DFT results

When interfacial Si migration in Si(110)/SiO₂ (model G, entry 7, route Si(0)-Si(+3)-O, Si-Si = 2.42 Å, Si-O-Si = 128 deg, strain = -3.0%) is calculated with HSE06 hybrid DFT, the E_f (relative to the atom in c-Si) is 3.13 eV, the net energy change on hopping is 0.0245 eV and the migration barrier height ΔE_m is 1.68 eV.